Calculated properties

According to vdW-DF3-opt2, AlAuSTe in I2_12_12_1, orthorhombic (remark: doubtful: it includes the strain energy of another functional's geometry) has a formation energy of -0.4 eV/atom.
According to HSE06, AgBiTe in C2/c, monoclinic has a calculated band gap of 0.4 eV.